Compound & Space group & System & Method & Ionization potential (IP) [eV] \\
\hline
magnesium orthogermanate (Mg$_2$GeO$_4$) & Pbam & (010) facet, 13.5 Å thick film & HSE06 & 7.55 \\
NbSe2Br2 & C2/m & sheet, 1 layer & HISS+SOC & 6.24 \\
Mg$_2$BrI$_3$ & Pm & isolated sheet, 2 layers thick & HSE06+D3 & 6.99 \\
LiBaBi & P63/mmc & (11-20) surface, 5.0 Å film & HSE06 & 3.00 \\